{"compound": "ZnInGaO4", "space_group": "C2/m", "system": "(100) surface", "method": "DFT-r2SCAN", "surface energy γ [J/m²]": 0.50}
{"compound": "Rh2ScSi", "space_group": "Cmcm, No. 63", "system": "(021) surface plane", "method": "DFT-r2SCAN", "surface energy γ [J/m²]": 1.83}
{"compound": "vysotskite (PdS)", "space_group": "P42/m", "method": "DFT-r2SCAN", "oxygen adsorption energy calculated with the r²SCAN functional [eV]": 1.34, "CO adsorption energy using the regularized-restored SCAN (r²SCAN) functional [eV]": -1.28}
{"compound": "ordered Ba0.5Sr0.5O", "space_group": "R-3m, No. 166", "method": "DFT-r2SCAN", "elongation of the Wulff polyhedron": 1.01, "flatness of the equilibrium crystal shape": 1, "largest {hkl} Wulff area fraction [%]": 100, "weighted surface energy of the Wulff shape [J/m²]": 0.47, "E_form (5 nm NP) [eV/atom]": -2.760, "sphericity (Wulff construction)": 0.81}
{"compound": "Mg2SeS", "space_group": "P-4m2", "method": "r2SCAN+rVV10", "volume [Å³/atom]": 24.1}
{"compound": "Mg2O3Sr", "space_group": "Immm, No. 71", "system": "C interstitial", "method": "the study of a defect (r2SCAN, against HSE06's band edges)", "defect formation energy (DFE) with EF at the center of the band gap, under defect-favoring growth conditions [eV]": 4.70, "midgap interstitial formation energy E_form relative to the elemental phase [eV]": 4.70}
{"compound": "O6PbTi2", "space_group": "C2/m, No. 12", "system": "neutral O-site vacancy, in the oxygen-rich limit", "method": "r2SCAN+rVV10", "E_f [eV]": 1.49}
{"compound": "HfSiW", "space_group": "P-62m, No. 189", "system": "(30-31) surface plane", "method": "DFT-r2SCAN", "surface energy γ [J/m²]": 2.63}
{"compound": "Hf4N8Zr3", "space_group": "C2/m, No. 12", "system": "P as a dilute alloying solute", "method": "DFT-r2SCAN", "solution energy of P on the N site [eV]": 1.24, "heat of solution of phosphorus on the nitrogen sublattice at the solubility limit [eV]": 1.65, "ΔV per P-for-N substitution [Å³]": 9.2}
{"compound": "SSe2Ta2", "space_group": "P2_1/m, No. 11", "method": "DFT-r2SCAN", "volume [Å³/atom]": 19.5}
{"compound": "GeHfNi2", "space_group": "Fm-3m, No. 225", "system": "(331) surface plane, without spin polarization", "method": "DFT-r2SCAN", "workfunction [eV]": 4.41}
{"compound": "CdP2Si chalcopyrite", "system": "(110) surface plane", "method": "band alignment in G0W0 (on r2SCAN's bands)", "G0W0 ionization potential [eV]": 6.20, "EA (G0W0, most stable surface) [eV]": 4.11}
{"compound": "L12-ordered Fe3Pt", "system": "(111) surface plane", "method": "DFT-r2SCAN", "remark": "on (111), next to Fe", "r2SCAN energy of H2S fragments coadsorbed on neighboring sites [eV]": -2.48}
{"compound": "Ni12Sb7Y2", "space_group": "P-6, No. 174", "method": "DFT-r2SCAN", "volume [Å³/atom]": 16.0}
{"compound": "Cu2ZnGeTe4", "space_group": "I-4", "system": "interstitial Br", "method": "r2SCAN, against HSE06's band edges", "donor ionisation energy (EC − ED) [eV]": 0.20, "ionisation energy of the defect's deepest level with respect to the closer band edge [eV]": 0.20}
{"compound": "AlAuTi2", "space_group": "I4/mmm, No. 139", "method": "DFT-r2SCAN", "density [g/cc]": 8.13, "energy relative to competing phases [meV atom⁻¹]": -26, "E_coh [eV/atom]": 4.62, "electronic DOS g(EF) [per eV per atom]": 0.52}
{"compound": "GeRuTi", "space_group": "Ima2, No. 46", "method": "DFT-PBEsol", "formation enthalpy [eV/atom]": -0.71}
{"compound": "NiPSc", "space_group": "Pnma, No. 62", "system": "O interstitial", "method": "DFT-PBEsol", "binding energy of a single interstitial O atom [eV]": 1.41, "relaxation volume Ω_rel of an interstitial oxygen atom [Å³]": 9.2, "difference in total cell magnetic moment (with minus without one interstitial O atom) [Bohr magnetons]": 0.00}
{"compound": "Mo2Ta5", "space_group": "C2/m, No. 12", "method": "DFT-r2SCAN", "remark": "64% if the elements aren't told apart", "largest {hkl} Wulff area fraction [%]": 23.6}
{"compound": "FeB-type HfB", "space_group": "Pnma", "system": "(210) surface", "method": "DFT (LDA)", "workfunction [eV]": 4.17}
{"compound": "perovskite O3RbU", "method": "DFT-r2SCAN", "K0 [GPa]": 145}
{"compound": "ZnInPS", "space_group": "R3m", "system": "gap: HSE06, wavelength: 589, thickness: 500", "method": "r2SCAN with independent particles and HSE06's gap", "spread of the absorption onset energy E_onset between polarisations [eV]": 0.41, "optical absorption coefficient α at 589 nm [per μm]": 1.50, "maximum theoretical power conversion efficiency (PCE) of a solar absorber layer 500 nm thick [%]": 23.3, "high-frequency dielectric constant ε∞ in the independent-particle approximation": 6.95}
{"compound": "DyHf4N4O2", "space_group": "Cmcm, No. 63", "method": "DFT-r2SCAN", "K0 [GPa]": 211}
{"compound": "antiperovskite GeOSr3", "space_group": "Pnma, No. 62", "system": "(100) surface plane", "method": "r2SCAN+rVV10", "remark": "about 0.3 eV less on a face of like energy", "VBM depth below vacuum (semi-local functional) [eV]": 1.85, "semilocal EA [eV]": 1.31}